Simulation summary

* alpha-gallium oxide (space group R$\bar{3}$c, No. 167), Be substituting for Ga (Be$_{Ga}$): DD-RSH-CAM d$_{NN}$(Be–O) at q = 0 1.59 Å, beryllium displacement from the lattice site in the 0 charge state 0.78 Å, d$_{NN}$(Be–O) at q = -1 1.63 Å, beryllium displacement from the lattice site in the -1 charge state 0.71 Å